Task: estimate the PBE0-D3(BJ) on r²SCAN+rVV10 geometries result for the reaction Si-Si + CH3OH → Si-OCH3 + H-Si of one molecule with one Si-Si bond in non-crystalline SiC hydrogenated to 42 at.% H (cell formula Si40C44H60) (for one 2.47 Å bond taken as typical, between an attacked Si with 3 C and 1 Si nearest neighbours and a leaving Si with 3 C and 1 Si at 94°, 119° and 126° to the bond) (remark: the glass is a bond-switching model).
Answer: theoretical Γ-point band gap of the cell before the molecule is introduced 4.67 eV, theoretical cell bandgap at the Γ point with the molecule adjacent, prior to reaction 4.72 eV, theoretical band gap Eg at Γ for the transition structure 4.72 eV and theoretical product-state energy gap of the cell at the Gamma point 4.76 eV

Q: What does r²SCAN+rVV10 give for the reaction Si-O + CH3OH → Si-OCH3 + H-O of one molecule with one Si-O bond in a-SiOCN containing 11 at.% H (Si40O40N18C10H14 cell) (attack on the Si of an SiO4 unit at one 1.63 Å bond chosen for a low saddle point, leaving O shared by 2 Si with a bridging angle of 156°) (remark: the glass is a bond-switching model)?
A: The theoretical Γ-point band gap of the cell before the molecule is introduced is 4.68 eV, the theoretical cell bandgap at the Γ point with the molecule adjacent, prior to reaction is 4.62 eV, the theoretical band gap Eg at Γ for the transition structure is 4.65 eV and the theoretical product-state energy gap of the cell at the Gamma point is 4.62 eV.

Task: estimate the PBE0-D3(BJ) on r²SCAN+rVV10 geometries result for the reaction Sn-O + H2 → Sn-H + H-O of one molecule with one Sn-O bond in amorphous ZnSnO3 (at one 1.96 Å bond picked for a low transition state, with the attacked Sn bonded to 5 O, and the leaving O to 2 Zn and 1 Sn at angles of 104° and 124° to the bond) (remark: a learned potential made the glass; reducing the cations instead may be far more favourable; the attacked bond doesn't fully break; a higher saddle may lie on the way).
Answer: theoretical band gap Eg at Γ for the transition structure 2.54 eV

Q: What does PBE0-D3(BJ) on r²SCAN+rVV10 geometries give for the reaction Si-C + HCl → Si-Cl + H-C of one molecule with one Si-C bond in H-free a-SiO_xC_y with 9 at.% C (cell composition Si42C10O64) (one representative site: d(Si–C) = 1.89 Å, attacked Si neighbors 2 O + 2 C, leaving C neighbors 4 Si, ∠Si–C–Si = 84°, 103°, 112° from this bond) (remark: the glass is a bond-switching model)?
A: The theoretical Γ-point band gap of the cell before the molecule is introduced is 6.84 eV, the theoretical cell bandgap at the Γ point with the molecule adjacent, prior to reaction is 6.67 eV, the theoretical band gap Eg at Γ for the transition structure is 6.13 eV and the theoretical product-state energy gap of the cell at the Gamma point is 6.80 eV.

Task: estimate the PBE0-D3(BJ) on r²SCAN+rVV10 geometries result for the reaction Si-O + CH3OH → Si-OCH3 + H-O of one molecule with one Si-O bond in HfSiO4 in the amorphous state (attack on Si with 4 O ligands, at one bond of length 1.62 Å selected for a low TS, leaving O attached to 1 Si and 2 Hf at 93° and 171° relative to the bond) (remark: a learned potential made the glass; the attacked bond doesn't fully break).
Answer: theoretical product-state energy gap of the cell at the Gamma point 6.76 eV

Q: What does PBE0-D3(BJ) on r²SCAN+rVV10 geometries give for the reaction P-O + H2S → P-SH + H-O of one molecule with one P-O bond in phosphosilicate glass (PSG) with P:Si = 1:8 (Si32P4O74 model) (for one 1.58 Å P–O bond chosen for a low-energy transition state, attacked P bonded to 4 O, leaving O bonded to 1 P and 1 Si with a bond angle of 143°) (remark: the glass is a bond-switching model; the highest of 2 saddles; a higher saddle may lie on the way)?
A: The theoretical band gap Eg at Γ for the transition structure is 6.68 eV.

Task: estimate the PBE0-D3(BJ) on r²SCAN+rVV10 geometries result for the reaction Si-O + HCl → Si-Cl + H-O of one molecule with one Si-O bond in Hf2Si2O5N2 in the amorphous state (at one 1.6 Å bond picked for a low transition state and for a low product, with the attacked Si bonded to 3 O and 1 N, and the leaving O to 1 Si and 1 Hf at an angle of 137° to the bond) (remark: a learned potential made the glass).
Answer: theoretical Γ-point band gap of the cell before the molecule is introduced 4.96 eV and theoretical cell bandgap at the Γ point with the molecule adjacent, prior to reaction 4.98 eV

Task: estimate the r²SCAN+rVV10 result for the reaction Mg-O + H2 → Mg-H + H-O of one molecule with one Mg-O bond in amorphous MgSiO3 (at one 1.99 Å bond picked as typical, with the attacked Mg bonded to 5 O, and the leaving O to 1 Si and 2 Mg at angles of 121° and 145° to the bond) (remark: a learned potential made the glass; the attacked bond doesn't fully break; a higher saddle may lie on the way).
Answer: theoretical band gap Eg at Γ for the transition structure 3.66 eV

Task: estimate the PBE0-D3(BJ) on r²SCAN+rVV10 geometries result for the reaction Si-O + H2 → Si-H + H-O of one molecule with one Si-O bond in La2Si2O7 in the amorphous state (attack on the Si of one SiO4 unit, at a 1.64 Å bond selected for a low-lying product, leaving O shared by 1 Si and 2 La at 96° and 108° to that bond) (remark: a learned potential made the glass).
Answer: theoretical Γ-point band gap of the cell before the molecule is introduced 6.59 eV, theoretical cell bandgap at the Γ point with the molecule adjacent, prior to reaction 6.70 eV and theoretical product-state energy gap of the cell at the Gamma point 6.75 eV

Q: What does PBE0-D3(BJ) on r²SCAN+rVV10 geometries give for the reaction Al-O + H2 → Al-H + H-O of one molecule with one Al-O bond in Al3O3N in the amorphous state (one typical site, r(Al–O) = 1.79 Å, CN of attacked Al = 2 O + 2 N, CN of leaving O = 3 Al, θ(Al–O–Al) = 119°, 139° from the reacting bond) (remark: a learned potential made the glass)?
A: The theoretical Γ-point band gap of the cell before the molecule is introduced is 5.47 eV and the theoretical cell bandgap at the Γ point with the molecule adjacent, prior to reaction is 5.55 eV.

Task: estimate the PBE0-D3(BJ) on r²SCAN+rVV10 geometries result for the reaction Se-Se + H2 → Se-H + H-Se of one molecule with one Se-Se bond in GeSe2 in the amorphous state (at one 2.31 Å bond picked for a low transition state and for a low product, with the attacked Se bonded to 1 Se and 1 Ge, and the leaving Se to 1 Se and 1 Ge at an angle of 100° to the bond) (remark: a learned potential made the glass; the highest of 2 saddles; a higher saddle may lie on the way).
Answer: theoretical band gap Eg at Γ for the transition structure 2.21 eV

Task: estimate the PBE0-D3(BJ) on r²SCAN+rVV10 geometries result for the reaction Si-O + HCl → Si-Cl + H-O of one molecule with one Si-O bond in borosilicate glass with a 4:15 molar ratio of boron to silicon (model composition Si30B8O72) (cleavage of one 1.62 Å bond chosen for a low-lying transition state, between an attacked Si bonded to 4 O and a leaving O bonded to 1 B and 1 Si with a bond angle of 136°) (remark: the glass is a bond-switching model).
Answer: theoretical Γ-point band gap of the cell before the molecule is introduced 8.24 eV, theoretical cell bandgap at the Γ point with the molecule adjacent, prior to reaction 7.97 eV, theoretical band gap Eg at Γ for the transition structure 7.71 eV and theoretical product-state energy gap of the cell at the Gamma point 8.26 eV

Task: estimate the PBE0-D3(BJ) on r²SCAN+rVV10 geometries result for the reaction Ga-O + H2S → Ga-SH + H-O of one molecule with one Ga-O bond in amorphous Ga2O3 (at one 1.91 Å bond picked for a low transition state, with the attacked Ga bonded to 5 O, and the leaving O to 3 Ga at angles of 120° and 121° to the bond) (remark: a learned potential made the glass; the attacked bond doesn't fully break).
Answer: theoretical band gap Eg at Γ for the transition structure 3.33 eV and theoretical product-state energy gap of the cell at the Gamma point 3.68 eV

Q: What does PBE0-D3(BJ) on r²SCAN+rVV10 geometries give for the reaction Si-O + CH3OH → Si-OCH3 + H-O of one molecule with one Si-O bond in amorphous Si2N2O (at one 1.63 Å bond picked for a low transition state and for a low product, with the attacked Si bonded to 3 O and 1 N, and the leaving O to 2 Si at an angle of 120° to the bond) (remark: a learned potential made the glass)?
A: The theoretical Γ-point band gap of the cell before the molecule is introduced is 5.91 eV and the theoretical cell bandgap at the Γ point with the molecule adjacent, prior to reaction is 5.97 eV.

Q: What does PBE0-D3(BJ) on r²SCAN+rVV10 geometries give for the reaction Ca-O + HF → Ca-F + H-O of one molecule with one Ca-O bond in CaMgSi2O6 in the amorphous state (one representative bond (d = 2.36 Å), attacked Ca with 6 O neighbours, leaving O with 1 Si, 1 Mg and 1 Ca neighbours at 104° and 129° to the bond) (remark: a learned potential made the glass; the attacked bond doesn't fully break)?
A: The theoretical band gap Eg at Γ for the transition structure is 6.27 eV and the theoretical product-state energy gap of the cell at the Gamma point is 6.27 eV.

Q: What does PBE0-D3(BJ) on r²SCAN+rVV10 geometries give for the reaction Si-O + HBr → Si-Br + H-O of one molecule with one Si-O bond in Si4O5N2 in the amorphous state (one representative site, d(Si–O) = 1.66 Å, ∠Si–O–Si = 93°, attacked Si bound to 3 O + 1 N, leaving O to 2 Si) (remark: a learned potential made the glass)?
A: The theoretical Γ-point band gap of the cell before the molecule is introduced is 5.80 eV and the theoretical cell bandgap at the Γ point with the molecule adjacent, prior to reaction is 5.83 eV.

Task: estimate the PBE0-D3(BJ) on r²SCAN+rVV10 geometries result for the reaction Al-O + H2 → Al-H + H-O of one molecule with one Al-O bond in LaAlO3 in the amorphous state (at one 1.78 Å bond of the attacked AlO4 unit, selected for low transition-state energy, the leaving O bound to 3 Al and 1 La at 91°, 92° and 175° from the bond) (remark: a learned potential made the glass; the attacked bond doesn't fully break).
Answer: theoretical band gap Eg at Γ for the transition structure 6.12 eV and theoretical product-state energy gap of the cell at the Gamma point 6.08 eV

Task: estimate the PBE0-D3(BJ) on r²SCAN+rVV10 geometries result for the reaction Ti-O + CH3OH → Ti-OCH3 + H-O of one molecule with one Ti-O bond in amorphous TiO2 (at one 2.08 Å bond picked for a low transition state, with the attacked Ti bonded to 5 O, and the leaving O to 2 Ti at an angle of 143° to the bond) (remark: a learned potential made the glass).
Answer: theoretical Γ-point band gap of the cell before the molecule is introduced 4.97 eV and theoretical cell bandgap at the Γ point with the molecule adjacent, prior to reaction 4.93 eV

Q: What does r²SCAN+rVV10 give for the reaction La-O + HBr → La-Br + H-O of one molecule with one La-O bond in La2O3 in the amorphous state (at one representative 2.41 Å La–O bond, attacked La coordinated by 6 O, leaving O by 4 La at 95°, 98° and 110° to that bond) (remark: a learned potential made the glass; the molecule falls apart with no barrier; the attacked bond doesn't fully break)?
A: The theoretical product-state energy gap of the cell at the Gamma point is 3.76 eV.

Task: estimate the PBE0-D3(BJ) on r²SCAN+rVV10 geometries result for the reaction Si-C + HBr → Si-Br + H-C of one molecule with one Si-C bond in organosilicate glass (SiCOH) with CH2 as a quarter of its bridges (modelled as Si32C16O48H32) (at one 1.87 Å bond picked for a low product, with the attacked Si bonded to 2 O and 2 C, and the leaving C to 2 H and 2 Si at angles of 103°, 114° and 116° to the bond) (remark: the glass is a bond-switching model).
Answer: theoretical Γ-point band gap of the cell before the molecule is introduced 7.13 eV, theoretical cell bandgap at the Γ point with the molecule adjacent, prior to reaction 7.19 eV, theoretical band gap Eg at Γ for the transition structure 6.30 eV and theoretical product-state energy gap of the cell at the Gamma point 7.14 eV

Q: What does r²SCAN+rVV10 give for the reaction P=O + HCl → P(Cl)-OH of one molecule with one P=O bond in borophosphosilicate glass (BPSG) with 3 B and 2 P atoms per 14 Si atoms (Si28B6P4O75 cell) (attack on P with 4 O ligands, at one double bond of length 1.45 Å selected for a low TS, its O attached to 1 P) (remark: the glass is a bond-switching model; the highest of 2 saddles)?
A: The theoretical band gap Eg at Γ for the transition structure is 4.38 eV.

Q: What does PBE0-D3(BJ) on r²SCAN+rVV10 geometries give for the reaction As-As + HCl → As-Cl + H-As of one molecule with one As-As bond in amorphous As2Se3 (at one 2.52 Å bond picked as typical, with the attacked As bonded to 2 Se and 1 As, and the leaving As to 2 Se and 1 As at angles of 93° and 106° to the bond) (remark: a learned potential made the glass)?
A: The theoretical Γ-point band gap of the cell before the molecule is introduced is 2.58 eV, the theoretical cell bandgap at the Γ point with the molecule adjacent, prior to reaction is 2.56 eV and the theoretical product-state energy gap of the cell at the Gamma point is 2.62 eV.

Q: What does PBE0-D3(BJ) on r²SCAN+rVV10 geometries give for the reaction Si-N + HBr → Si-Br + H-N of one molecule with one Si-N bond in SiN:H (Si-rich, amorphous, H content 13 at.%, model Si52N56H16) (local geometry of one bond chosen for a low-lying saddle point: length 1.78 Å, target Si attached to 3 N and 1 Si, departing N attached to 3 Si at 103° and 113° relative to the bond) (remark: the glass is a bond-switching model; the attacked bond doesn't fully break)?
A: The theoretical band gap Eg at Γ for the transition structure is 3.94 eV and the theoretical product-state energy gap of the cell at the Gamma point is 3.93 eV.

Task: estimate the PBE0-D3(BJ) on r²SCAN+rVV10 geometries result for the reaction Ta-N + HBr → Ta-Br + H-N of one molecule with one Ta-N bond in Ta3N5 in the amorphous state (one site selected for a low-lying product, d(Ta–N) = 1.94 Å, ∠Ta–N–Ta = 100° and 102° involving this bond, attacked Ta with 5 N neighbors, leaving N with 3 Ta) (remark: a learned potential made the glass).
Answer: theoretical Γ-point band gap of the cell before the molecule is introduced 3.08 eV

Q: What does PBE0-D3(BJ) on r²SCAN+rVV10 geometries give for the reaction C=C + HBr → C(Br)-CH of one molecule with one C=C bond in amorphous C96H54 (a-C:H, [H] = 36 at.%) (at one 1.34 Å bond picked as typical, with the attacked C bonded to 1 H and 2 C, and the double bond's other C to 3 C at angles of 114° and 123° to the bond) (remark: the glass is a bond-switching model)?
A: The theoretical Γ-point band gap of the cell before the molecule is introduced is 4.30 eV and the theoretical product-state energy gap of the cell at the Gamma point is 4.29 eV.

Task: estimate the PBE0-D3(BJ) on r²SCAN+rVV10 geometries result for the reaction Zr-O + NH3 → Zr-NH2 + H-O of one molecule with one Zr-O bond in Zr2Al2O7 in the amorphous state (for one 2.02 Å Zr–O linkage taken as typical, its attacked Zr having 7 bonds to O and its outgoing O having 1 to Al and 2 to Zr, at 106° and 121° to the linkage) (remark: a learned potential made the glass).
Answer: theoretical Γ-point band gap of the cell before the molecule is introduced 6.10 eV and theoretical cell bandgap at the Γ point with the molecule adjacent, prior to reaction 5.92 eV

Q: What does PBE0-D3(BJ) on r²SCAN+rVV10 geometries give for the reaction Si-O + H2 → Si-H + H-O of one molecule with one Si-O bond in ZrSiO4 in the amorphous state (at a representative 1.67 Å Si–O bond, with the attacked Si coordinated by 4 O, and the leaving O by 1 Si and 2 Zr at 126° and 129° to that bond) (remark: a learned potential made the glass)?
A: The theoretical Γ-point band gap of the cell before the molecule is introduced is 6.26 eV, the theoretical cell bandgap at the Γ point with the molecule adjacent, prior to reaction is 6.31 eV, the theoretical band gap Eg at Γ for the transition structure is 6.14 eV and the theoretical product-state energy gap of the cell at the Gamma point is 6.10 eV.